DFT results

crystal	symmetry	method	volume [Å³/atom]
BiMoN3	Ama2	BEEF-vdW	16.1